[rev-vdW-DF2] gaseous Al2(NMe2)4(Me)2, from the crystal with space group P21/c, 4 formula units per primitive cell, hypothetical packing copied from the Ga analogue, an ordered model of a disordered crystal: minimum harmonic wave number = 28 cm^-1